Calculated properties

Task: estimate the PBE0+SOC result for LuSc3S4F4 in #107.
Answer: compression modulus 125 GPa

Q: What does MACE-MPA-0 (machine-learned potential) give for MgGeAs2 in I-42d (at 1.5 GPa)?
A: The minimum optical phonon frequency ω_min at the Γ point (imaginary modes negative) is 56.46 cm-1.

Q: What does PBEsol give for Sr4ZnCd in #65?
A: The density of states N(E) averaged over approximately E_F ± 0.4 eV is 0.865 states/eV per atom, the Hill shear modulus is 13.88 GPa, the polycrystalline Young's modulus (Hill) is 33.79 GPa, the highest Γ-point phonon frequency of the simulation cell is 122.4 cm-1, the VRH Poisson's ratio is 0.217 and the isotropic aggregate V_P is 3.111 km s⁻¹.

Task: estimate the r²SCAN result for Ti2NbZn in #225.
Answer: density of states N(E) averaged over approximately E_F ± 0.2 eV 0.985 states/eV per atom, Fermi velocity averaged over the Fermi surface 2.986 10⁵ m/s, unscreened plasma energy averaged over polarisation directions 3.976 eV and (ρλ)_avg over directions 10.43 10⁻¹⁶ Ω m²